r2SCAN predicts that TiB in Cmcm has a magnitude of the B quadrupole coupling constant of 0.103 MHz and a highest nuclear quadrupole resonance frequency of boron of 0.052 MHz.
r2SCAN predicts that IrHfLiSi in F4̄3m has a binding energy per atom relative to free atoms (SOC included) of 5.53 eV atom⁻¹.
r2SCAN gives Co₅Mn₂GeB₂ in P4/mbm a V/N of 10.2 Å³ per atom.
r2SCAN gives PtIrVNb in Pmmm a resistivity × MFP, worst axis of 11.6 ×10⁻¹⁶ Ω m².
r2SCAN+rVV10 gives Al₂NiSe₄ in R3̄m a largest magnetic moment from the spin density integrated over an atomic sphere of 1.35 μB.
r2SCAN+rVV10 predicts that RhAg₂Rb₃Cl₉ in P3̄m1 has a number of electrons in occupied 4p states per Rb atom of 6.0, an occupied Rb 4p band center relative to the Fermi level of -9.56 eV, a number of electrons in occupied 4d states per Ag atom of 9.6, an occupied Ag 4d band center relative to the Fermi level of -3.20 eV, a number of electrons in occupied 4d states per Rh atom of 7.6 and an occupied Rh 4d band center relative to the Fermi level of -1.93 eV.
r2SCAN gives AlMg₂KF₈ in C2/m an E(VB) − E(VB−1) of 0.00 eV.
r2SCAN+rVV10 predicts that ScAuBaTe₃ in Pnma has a formation enthalpy of -1.32 eV atom⁻¹.
r2SCAN+U gives Mo₃VFeMgO₁₄ in P2₁ a C46 of 6.4 GPa.
r2SCAN gives RhNi₈Co₄ in C2/m a minimum Co–Co interatomic distance of 2.44 Å, a Co–Ni nearest-neighbor distance of 2.44 Å, a minimum Ni–Ni interatomic distance of 2.46 Å and a Ni–Rh nearest-neighbor distance of 2.50 Å.
r2SCAN+U gives MnPaPu2O8 in Cmm2 a magnetic moment per atom of 1.00 μB per atom.
r2SCAN predicts that Cu₂RhLa₈ in C2/m has an electronic DOS at the Fermi energy of 0.81 per eV per atom.
r2SCAN predicts that B-type Eu₂O₃ has an energy above hull (E_hull) of 28 meV atom⁻¹, an E_coh per atom of 5.69 eV atom⁻¹ and a theoretical density of 7.99 g/cm^3. When it is measured, the cohesive energy is 5.69 eV per atom (monoclinic, atomization enthalpy at 298 K, thermochemical cycle) and the density is 7.95 g/cm³ (monoclinic, theoretical density).
r2SCAN gives Cu₉La₂Ca in R3̄m a N_3d(EF) of Ca in states/(eV·Ca atom) of 0.34, a N_5d(EF) of La in states/(eV·La atom) of 0.97, a N_4f(EF) of La in states/(eV·La atom) of 0.13 and a N_3d(EF) of Cu in states/(eV·Cu atom) of 0.075.
HSE06 predicts that NbNa₂RbO₄ in I4̄2m has a theoretical bandgap energy of 5.74 eV.
r2SCAN+rVV10 gives RbTlRhCl6 in P312 a centre of gravity of the occupied Rh 4d states with respect to the top of the valence band of -3.03 eV, a number of electrons in occupied 3p states per Cl atom of 5.4 and a centre of gravity of the occupied Cl 3p states with respect to the top of the valence band of -3.12 eV.
r2SCAN predicts that Mg4Ag3 in R-3 has a CIE L* of 92, a CIELAB a* (+ red, − green) of -3, a CIELAB yellow-blue coordinate b* of -1 and a CIE 1976 a,b chroma of 4.
HSE06 predicts that Li₂B₂S₇ in C2/c has a theoretical minimum direct band gap of 3.39 eV and a theoretical Eg^SOC of 3.23 eV.
r2SCAN predicts that MgZr(PO₄)₂·4H₂O in P1̄ has a C44 of 21.9 GPa, a C55 of 31.3 GPa, a C66 of 35.1 GPa, a C14 of 4.7 GPa, a C15 of -1.6 GPa and a C16 of 1.4 GPa.
r2SCAN+rVV10 gives P₂Te₄O₁₃ in P2₁/c a shear modulus μ of 29.3 GPa, a Young's modulus E of 73.7 GPa, a Poisson ratio (ν) of 0.26, a theoretical density of 4.99 g/cm^3, a bulk modulus B of 50.3 GPa and an A^U of 0.60. Experimentally, it has a density of 4.9 g/cm³ (measured density).
r2SCAN gives Rb2Zn5P4 in Cmcm an E(VB) − E(VB−1) of 0.00 eV.
r2SCAN+rVV10 gives AlPd₂MgBa₂ in Ibam a Pd–Al nearest-neighbor distance of 2.55 Å, a Mg–Pd nearest-neighbor distance of 2.71 Å and a Ba–Pd nearest-neighbor distance of 3.22 Å.
r2SCAN+rVV10 gives Cd3Te2Se in Cc a C46 of -5.8 GPa.
r2SCAN+rVV10 shifted to the HSE06 gap gives UKRb₂Se₄ in P2/m a long-wavelength refractive index of 2.24, a high-frequency dielectric constant of 5.00, a refractive index n (λ = 589 nm) of 2.46, an optical birefringence (λ → ∞) of 0.274, a birefringence at a wavelength of 589 nm of 0.423 and a direct absorption edge (α = 1 μm⁻¹) of 2.00 eV.